Calculated properties

When tetragonal Th₂COTe in I4̄m2, no. 119 is calculated with HSE06, the calculated minimum direct energy gap is 1.81 eV.
We ran r²SCAN+rVV10 on the (0001) facet of rhombohedral K₃Cu₃P₂ in R3̄m, no. 166 (remark: may be polar) and found that its surface formation energy is 0.56 J m-2.
When orthorhombic CaV₄CoInSi in Pmma, no. 51 is calculated with r2SCAN, the magnetization M is 0.02 μ_B/atom.
When tetragonal AlZrMoS₅ in I4̄m2, no. 119 is calculated with r²SCAN+rVV10, the V/N is 19.7 Å³/atom.
We ran r2SCAN on the (11-21) surface of C40 CrSi2 in P6222 (no spin) and found that its surface formation energy is 2.16 J m-2.
When monoclinic ZrNbMoN₅ in P2₁, no. 4 is calculated with r2SCAN, the magnetization M is 0.00 μ_B/atom.
When rhombohedral Ga₂C₂ON₄ in R3̄, no. 148 is calculated with r²SCAN+rVV10, the V/N is 10.7 Å³/atom.
We ran r²SCAN+rVV10 on monoclinic GeMoO₅ in P2₁/c, no. 14 and found that its V/N is 10.7 Å³/atom.
When trigonal Li₇Ni₂N₃ in P3̄m1, no. 164 is calculated with r2SCAN, the shear modulus is 39 GPa and the Young's modulus (Y) is 97 GPa.
When monoclinic ZnSnS in P2₁, no. 4 is calculated with r²SCAN+rVV10, the formation energy from the elements is -0.57 eV atom⁻¹.
We ran r2SCAN on tetragonal Fe₃Pd₄Au in P4/mmm, no. 123 and found that its bulk modulus is 175 GPa.
When monoclinic NiFe₂O₄ in C2/m, no. 12 is calculated with r²SCAN+U, the V/N is 10.5 Å³/atom.